DFT results

Task: estimate the HSE result for the point defect Ta_Hf in monoclinic hafnium(IV) oxide (charge 0, spin 1/2, about C1 symmetry, nucleus: O with 1 Ta at 2.01 Å and 2 Hf at 2.07 to 2.13 Å, 2.01 Å from the atom with the most spin).
Answer: smallest-magnitude principal value of the ¹⁷O hyperfine tensor -1.66 MHz, ¹⁷O HFC principal value A_ii (second largest in magnitude) 6.43 MHz, oxygen-17 hyperfine interaction tensor eigenvalue farthest from zero 8.78 MHz and A_iso^core(¹⁷O) 0.29 MHz

Task: estimate the HSE result for the point defect V_O in sapphire (aluminum(III) oxide) (charge -1, spin 1/2, about C1 symmetry, nucleus: O with 4 Al at 1.84 to 1.95 Å, 3.15 Å from the atom with the most spin) (remark: this charge is never the stable one).
Answer: smallest-magnitude principal value of the ¹⁷O hyperfine tensor -22.9 MHz, ¹⁷O HFC principal value A_ii (second largest in magnitude) -23.1 MHz, oxygen-17 hyperfine interaction tensor eigenvalue farthest from zero -29.8 MHz and A_iso^core(¹⁷O) 1.18 MHz

Q: What does HSE give for H_i-Ga_Si in quartz (silicon(IV) oxide) in P3221 (charge -1, spin 1/2, about C1 symmetry, nucleus: O with 1 Si at 1.59 Å, 1 H at 1.66 Å and 1 Ga at 1.93 Å, 1.93 Å from the atom with the most spin) (remark: this charge is never the stable one)?
A: The smallest-magnitude principal value of the ¹⁷O hyperfine tensor is -62.0 MHz, the ¹⁷O HFC principal value A_ii (second largest in magnitude) is -62.7 MHz, the oxygen-17 hyperfine interaction tensor eigenvalue farthest from zero is -100 MHz and the A_iso^core(¹⁷O) is 9.06 MHz.